First-principles data

Li5ReO5 (space group C2/m), (20-1) surface by DFT-r2SCAN (remark: may be polar) -> surface energy per unit area 1.1 J m⁻²
Ca₅Au₃ (space group I4/mcm) by r²SCAN, intrinsic part, bands filled at 300 K -> r²SCAN intrinsic SHC for a spin current polarized along its flow direction 223 ħ/e S/cm, r2SCAN SHC -135 ħ/e S/cm
KSmB₁₂ (space group Fm-3m) by DFT-r2SCAN (remark: 4f moments left out) -> magnetic moment 0.0 μB per atom
Ca₂AsI (space group R-3m), temperature: 600, bands: hse06, doping: 19 by Boltzmann transport with scattering in proportion to the density of states (r²SCAN's bands fitted to HSE06's, with spin-orbit coupling) -> thermopower at n = 10¹⁹ cm⁻³ and T = 600 K with a scattering rate proportional to the density of states -343 μV K⁻¹, S (p = 10¹⁹ cm⁻³, T = 600 K, 1/τ ∝ DOS) 311 μV K⁻¹
OsSbTe (space group P2₁/c), temperature: 300, bands: hse06, carriers: electrons, doping: 19 by AMSET without the carriers' screening of phonons (r²SCAN's bands fitted to HSE06's, without spin-orbit coupling) -> n-type carrier mobility at 300 K computed with AMSET 19 cm2/V·s, second-best-axis μn at 300 K computed with AMSET 13 cm2/V·s, POP share of the total electron scattering rate at 300 K (pure crystal) 82 %, polar optical phonon scattering rate of electrons in the pure crystal at 300 K 45.5 per ps, μe (n = 10¹⁹ cm⁻³, 300 K, AMSET) 15 cm2/V·s, electrical conductivity at an electron concentration of 10¹⁹ cm⁻³ and 300 K (AMSET) 24 S/cm
defect chalcopyrite MnGa₂S₄ by r²SCAN+rVV10 -> maximum atomic magnetic moment μ_max 4.18 Bohr magnetons, saturation magnetization 0.00 T, E(lowest non-FM order) − E(FM) -8 meV per magnetic atom
CsSb₂S₄ (space group P-1) by r²SCAN+rVV10 with independent particles and HSE06's gap, at 589 nm -> double refraction at 589 nm (if that is longer than the direct-gap wavelength) 0.532, sub-direct-gap refractive index n(589 nm) 3.03
Ag2GaBS4 (space group I-4), temperature: 600, bands: hse06, carriers: electrons, doping: 19 by r²SCAN's bands fitted to HSE06's (with spin-orbit coupling) -> band gap used in the calculation (HSE06 with spin-orbit coupling) 2.80 eV